HSEsol gives the P_{Si}–Al_{Si} pair in zircon-type HfSiO4 (charge-state-specific ground-state geometry) (remark: the supercell may bias an open shell's anisotropy; not checked against measurements) a strain derivative of the defect formation energy, dE_f/dε, for biaxial tension in the (001) plane, q = +1, EF at the VBM of -50 meV/%, a dE_f/dε for uniaxial stress ∥ [100] (ε > 0 in tension, q = +1, EF = E_VBM, min. over orientations) of -56 meV/% and an upper limit over orientations of the formation energy vs. tensile strain slope, uniaxial stress along [100], charge +1, Fermi energy at the valence band edge of 8 meV/%.
DFT (r2SCAN) predicts that C on O's site next to Ga on Si's site in α-quartz SiO2 (space group P3221) (in its lowest form at each charge) (remark: the supercell may bias an open shell's anisotropy; not checked against measurements) has a strain derivative of the defect formation energy, dE_f/dε, for biaxial tension in the (001) plane, q = -1, EF at the VBM of -93 meV/%, a dE_f/dε for uniaxial stress ∥ [100] (ε > 0 in tension, q = -1, EF = E_VBM, min. over orientations) of -79 meV/% and an upper limit over orientations of the formation energy vs. tensile strain slope, uniaxial stress along [100], charge -1, Fermi energy at the valence band edge of -4 meV/%.
hybrid DFT (HSE06) gives the Zr_{Ga}–Li_{Ga} pair in beta-Ga2O3 (space group #12) (charge-state-specific ground-state geometry) (remark: the supercell may bias an open shell's anisotropy; not checked against measurements) a strain derivative of the formation energy in charge state 0 under tensile biaxial strain in the (001) plane of -193 meV/% and a formation energy change per unit tensile strain under [100] uniaxial stress, defect charge 0 of -65 meV/%.
DD-r²SCAN gives La on Zr's site next to N on O's site in monoclinic ZrO2 (space group P21/c) (in its lowest form at each charge) (remark: the supercell may bias an open shell's anisotropy; not checked against measurements) a strain derivative of the defect formation energy, dE_f/dε, for biaxial tension in the (001) plane, q = +3, EF at the VBM of -233 meV/% and a strain derivative of the defect formation energy under uniaxial tension along [100], charge state +3, Fermi level at the VBM of -126 meV/%.
DFT (r2SCAN) predicts that Ca on Al's site next to interstitial H in α-Al2O3 (space group R-3c) (in its lowest form at each charge) (remark: the supercell may bias an open shell's anisotropy; not checked against measurements) has a strain derivative of the defect formation energy, dE_f/dε, for biaxial tension in the (001) plane, q = +2, EF at the VBM of -234 meV/%, a dE_f/dε for uniaxial stress ∥ [100] (ε > 0 in tension, q = +2, EF = E_VBM, min. over orientations) of -113 meV/% and an upper limit over orientations of the formation energy vs. tensile strain slope, uniaxial stress along [100], charge +2, Fermi energy at the valence band edge of -28 meV/%.
DD-r²SCAN predicts that the W_{Hf}–Sc_{Hf} pair in ordered Hf0.5Zr0.5O2 (space group #7) (ordered alloy, ground-state structure in each charge state) (remark: the supercell may bias an open shell's anisotropy; not checked against measurements) has a strain derivative of the defect formation energy, dE_f/dε, for biaxial tension in the (001) plane, q = -1, EF at the VBM of 42 meV/% and a strain derivative of the defect formation energy under uniaxial tension along [100], charge state -1, Fermi level at the VBM of 44 meV/%.
HSEsol gives the Ti_{Hf}–Lu_{Hf} pair in monoclinic HfO2 (charge-state-specific ground-state geometry) (remark: the supercell may bias an open shell's anisotropy; not checked against measurements) a strain derivative of the defect formation energy, dE_f/dε, for biaxial tension in the (001) plane, q = +1, EF at the VBM of -30 meV/% and a strain derivative of the defect formation energy under uniaxial tension along [100], charge state +1, Fermi level at the VBM of -10 meV/%.
HSEsol predicts that the Li_{Mg}–B_{Mg} pair in MgO (charge-state-specific ground-state geometry) (remark: the supercell may bias an open shell's anisotropy; not checked against measurements) has a minimum dE_f/dε over defect orientations for biaxial tensile strain in the (001) plane, q = -1, EF at the VBM of -25 meV/%, a largest (most positive) strain derivative of the formation energy among defect orientations, (001) biaxial tension, charge state -1, Fermi level at the valence band maximum of 7 meV/%, a dE_f/dε for uniaxial stress ∥ [110] (ε > 0 in tension, q = -1, EF = E_VBM, min. over orientations) of -45 meV/% and an upper limit over orientations of the formation energy vs. tensile strain slope, uniaxial stress along [110], charge -1, Fermi energy at the valence band edge of 43 meV/%.
HSEsol predicts that Al on Si's site next to Mg on Si's site in β-Si3N4 (space group P63/m) (in its lowest form at each charge) (remark: the supercell may bias an open shell's anisotropy; not checked against measurements) has a strain derivative of the formation energy in charge state 0 under tensile biaxial strain in the (001) plane of -353 meV/%, a rate of change of the formation energy with uniaxial-stress tensile strain along [100], q = 0, lowest value over orientations of -202 meV/% and a strain sensitivity of the defect formation energy under [100] uniaxial tensile stress, signed maximum over orientations (q = 0) of -45 meV/%.
hybrid DFT (HSE06) gives the N_{O}–Ca_{Y} pair in cubic Y2O3 (charge-state-specific ground-state geometry) (remark: the supercell may bias an open shell's anisotropy; not checked against measurements) a minimum dE_f/dε over defect orientations for biaxial tensile strain in the (001) plane, q = +1, EF at the VBM of -103 meV/%, a largest (most positive) strain derivative of the formation energy among defect orientations, (001) biaxial tension, charge state +1, Fermi level at the valence band maximum of 68 meV/%, a dE_f/dε for uniaxial stress ∥ [110] (ε > 0 in tension, q = +1, EF = E_VBM, min. over orientations) of -50 meV/% and an upper limit over orientations of the formation energy vs. tensile strain slope, uniaxial stress along [110], charge +1, Fermi energy at the valence band edge of 69 meV/%.
hybrid DFT (HSE06) gives Ca on La's site next to Ca on La's site in rhombohedral LaAlO3 (space group R-3c) (in its lowest form at each charge) (remark: rough, as the host's stress is far from linear; the supercell may bias an open shell's anisotropy; not checked against measurements) a strain derivative of the defect formation energy, dE_f/dε, for biaxial tension in the (001) plane, q = +1, EF at the VBM of 28 meV/%, a dE_f/dε for uniaxial stress ∥ [100] (ε > 0 in tension, q = +1, EF = E_VBM, min. over orientations) of -45 meV/% and an upper limit over orientations of the formation energy vs. tensile strain slope, uniaxial stress along [100], charge +1, Fermi energy at the valence band edge of 56 meV/%.
hybrid DFT (HSE06) predicts that the Ga_{In}–C_{O} pair in bixbyite In2O3 (charge-state-specific ground-state geometry) (remark: the supercell may bias an open shell's anisotropy; not checked against measurements) has a minimum dE_f/dε over defect orientations for biaxial tensile strain in the (001) plane, q = +3, EF at the VBM of -247 meV/%, a largest (most positive) strain derivative of the formation energy among defect orientations, (001) biaxial tension, charge state +3, Fermi level at the valence band maximum of -34 meV/%, a dE_f/dε for uniaxial stress ∥ [110] (ε > 0 in tension, q = +3, EF = E_VBM, min. over orientations) of -115 meV/% and an upper limit over orientations of the formation energy vs. tensile strain slope, uniaxial stress along [110], charge +3, Fermi energy at the valence band edge of 25 meV/%.
hybrid DFT (HSE06) gives the N_{O}–Cl_{O} pair in cuprite (Cu2O) (charge-state-specific ground-state geometry) (remark: the supercell may bias an open shell's anisotropy; not checked against measurements) a minimum dE_f/dε over defect orientations for biaxial tensile strain in the (001) plane, q = +1, EF at the VBM of -49 meV/%, a largest (most positive) strain derivative of the formation energy among defect orientations, (001) biaxial tension, charge state +1, Fermi level at the valence band maximum of -5 meV/%, a dE_f/dε for uniaxial stress ∥ [110] (ε > 0 in tension, q = +1, EF = E_VBM, min. over orientations) of -29 meV/% and an upper limit over orientations of the formation energy vs. tensile strain slope, uniaxial stress along [110], charge +1, Fermi energy at the valence band edge of 4 meV/%.
hybrid DFT (HSE06) predicts that Al on Si's site next to P on Si's site in ZrSiO4 (space group I41/amd) (in its lowest form at each charge) (remark: the supercell may bias an open shell's anisotropy; not checked against measurements) has a strain derivative of the defect formation energy, dE_f/dε, for biaxial tension in the (001) plane, q = +1, EF at the VBM of -48 meV/%, a dE_f/dε for uniaxial stress ∥ [100] (ε > 0 in tension, q = +1, EF = E_VBM, min. over orientations) of -57 meV/% and an upper limit over orientations of the formation energy vs. tensile strain slope, uniaxial stress along [100], charge +1, Fermi energy at the valence band edge of 12 meV/%.
DFT (r2SCAN) predicts that a vacancy of F next to a vacancy of F in CaF2 (space group Fm-3m) (in its lowest form at each charge) (remark: the supercell may bias an open shell's anisotropy; not checked against measurements) has a minimum dE_f/dε over defect orientations for biaxial tensile strain in the (001) plane, q = +1, EF at the VBM of -16 meV/%, a largest (most positive) strain derivative of the formation energy among defect orientations, (001) biaxial tension, charge state +1, Fermi level at the valence band maximum of -14 meV/%, a dE_f/dε for uniaxial stress ∥ [110] (ε > 0 in tension, q = +1, EF = E_VBM, min. over orientations) of -8 meV/% and an upper limit over orientations of the formation energy vs. tensile strain slope, uniaxial stress along [110], charge +1, Fermi energy at the valence band edge of -1 meV/%.